According to r2SCAN+rVV10, tetragonal NiAgTe in P4/nmm has a formation energy of -0.03 eV per atom.

At the MS1 level, cubic CsRbO in F4̄3m shows an effective mass of electrons of 0.37 m_0.

At the PET-MAD-S 1.6 (machine-learned potential) level, tetragonal YScCu₂ in P4/mmm shows a formation energy of -0.25 eV per atom.

At the DFT-r2SCAN level, monoclinic Cr₂Ta₂C₃ in C2/m shows a minimum first-shell coordination distance d_min of Cr of 1.953 angstrom and a maximum first-shell bond length around chromium of 1.973 angstrom.

At the GLLB-SC level, tetragonal SnSi₇ in I4̄2m (at 2 GPa) shows a calculated direct gap E_g,dir of 0.941 eV.

According to DFT-PBEsol, tetragonal PdCu₄ in I4/m (remark: without LO-TO splitting) has a highest optical phonon frequency at Γ of 233 1/cm.

At the HSEsol level, NiSnF6 in R-3 (at 2.5 GPa) shows a maximum site-projected spin moment of 1.796 μB.

According to DFT-r2SCAN, rhombohedral Li₂CaMgBr₆ in R3 has a m_h* (harmonic average over directions) of 1.006 m_0 and a Γ-point frequency of the computational cell's topmost phonon branch of 281.4 1/cm.

At the DFT (LDA) level, tetragonal AuAg₅ in P4/mmm (remark: doubtful: it includes the strain energy of another functional's geometry) shows a formation energy of 0.01 eV per atom.

At the DFT-r2SCAN level, tetragonal ScPt₂Ni in P4/mmm shows a magnetic moment of 0.16 μB/atom.

According to HISS, PtAu2Zn3 in P4/mmm has a lowest zone-centre optic mode frequency (negative when imaginary) of 47.86 1/cm.

At the LAK level, trigonal Sc₂InN₃ in P3̄m1 (-3.6% isotropic strain within the (0001) plane) shows a calculated direct gap E_g,dir of 2.384 eV.

According to DFT-HSE06, Hf5TiIn2 in C222 has a calculated bandgap of 0.00 eV.

At the rev-vdW-DF2 level, orthorhombic Ba₄BiTaO₈ in Cmmm (remark: doubtful: it includes the strain energy of another functional's geometry) shows a formation energy of -2.78 eV per atom.

According to DFT-r2SCAN, trigonal LaTiTaO₆ in P3̄1c (+0.5% isotropic strain within the (0001) plane) has a strain perpendicular to the (0001) plane of -0.564 %.

According to PET-OMAD-S (machine-learned potential), cubic BaSrSn in F4̄3m has a formation energy of -0.60 eV per atom.

According to r2SCAN+SOC, hexagonal MgCuGa in P6̄2m (lattice fixed to that of MgCuAl) has a DOS near E_F (about ±0.2 eV) of 0.302 states/eV per atom.

According to DFT (LDA), monoclinic TiNbMoSi₆ in P2 (remark: doubtful: it includes the strain energy of another functional's geometry) has a formation energy of -0.62 eV per atom.

According to DFT-PBEsol, La2SnSi3Sb2 in Fmmm has a speed of sound (shear waves, polycrystal) of 2.302 km s⁻¹ and a θ_D from elastic constants of 268.8 K.

According to r2SCAN-L, hexagonal Zr₆Si₂Al in P6̄2m has a formation energy of -0.54 eV per atom.

According to HSE06+D3(BJ), rhombohedral V₄SeS₇ in R3m has a maximum site-projected spin moment of 1.176 μB.

At the DFT-HSE06 level, Co2AlSi in P4/mmm (remark: without LO-TO splitting) shows a highest optical phonon frequency at Γ of 392 1/cm.

At the DFT-PBEsol level, tetragonal YTaAs in I4/mmm (+0.75% isotropic strain within the (001) plane) shows an average volume per atom of 20.0 A^3/atom.

According to PET-OMat-S (machine-learned potential), FeC2 in Cmmm (on the lattice of FeB2) has a Γ-point frequency of the computational cell's topmost phonon branch of 1407 1/cm.

At the DFT-r2SCAN level, tetragonal Ni₂AuCu₃ in P4/mmm shows a formation energy of 0.06 eV per atom.

At the r2SCAN+SOC level, Mg2Y2CuAu3 in I4mm shows a DOS near E_F (about ±0.2 eV) of 0.489 states/eV per atom.

According to PET-OMat-S (machine-learned potential), monoclinic InGa₄AlNSb₅ in Cm has a G_H of 26.75 GPa, an E_Hill of 67.63 GPa, a ν_VRH of 0.264, a v_L (polycrystal) of 3.972 km s⁻¹, a speed of sound (shear waves, polycrystal) of 2.249 km s⁻¹ and a θ_D from elastic constants of 247.3 K.

According to DFT-r2SCAN, hexagonal AgCu₂Al in P6̄m2 (remark: without LO-TO splitting) has a highest optical phonon frequency at Γ of 328 1/cm.

At the SCAN level, Zr2CoAl8 in P4/mmm shows a DOS near E_F (about ±0.4 eV) of 0.352 states/eV per atom.

According to DFT-r2SCAN, tetragonal HfMg in P4/nmm has an in-plane ρλ product of 17.18 10⁻¹⁶ Ω m² and an out-of-plane (c-axis) ρλ product of 43.45 10⁻¹⁶ Ω m².

At the DFT (LDA) level, trigonal Ge₅S₂Se₆Te₂ in P3m1 shows a DOS near E_F (about ±0.4 eV) of 0.472 states/eV per atom.

At the BLYP level, cubic In₄Bi₃P in P4̄3m shows an enthalpy of mixing ΔH_mix from the F4̄3m end members InP and InBi of 49.06 meV per atom.